Within GGA-PBEsol, Ge at the bcc Mo Σ17 (530)[001] symmetric tilt grain boundary (area per solute atom of 0.87 nm²) (remark: the same calculation in r2SCAN missed its lab check) is found to have a min E_seg vs. substitutional solute in bulk Mo (E_seg < 0: segregation favored) of -0.54 eV.